Compound & Symmetry & Case & Functional & Result & observed \\
\hline
PNBr2 & Cmc21 & - & evGW+BSE & Eb^exc of the direct-exciton ground state 1.674 eV; energy of the first bright exciton 5.828 eV; n at 589 nm including e–h interaction 1.740 & PNBr2 (Pnma): refractive index 1.812 (single crystal, greatest principal value) \\
BaMgPH & P3m1 & - & HSE06+BSE & Eb^exc of the direct-exciton ground state 0.241 eV; energy of the first bright exciton 2.972 eV; n at 589 nm including e–h interaction 3.179 & - \\
ZrSeHI & - & isolated sheet & HSE06+BSE & Eb^exc of the direct-exciton ground state 0.746 eV; energy of the first bright exciton 1.915 eV & - \\
Y2TaNbO8 & I-4 & 1 + 1 superlattice & HSE06+BSE & Eb^exc of the direct-exciton ground state 1.047 eV; reflectivity R(λ = 589 nm) 13.81 %; refractive index at a wavelength of 589 nm 2.183 & - \\
SnGeTe2 & - & isolated sheet & HSE06+BSE & Eb^exc of the direct-exciton ground state 0.368 eV; energy of the first bright exciton 1.077 eV & - \\
TiZrGe2O8 & I-4m2 & 1 + 1 superlattice & G0W0+BSE & Eb^exc of the direct-exciton ground state 0.677 eV; energy of the first bright exciton 4.214 eV; n at 589 nm including e–h interaction 2.276 & - \\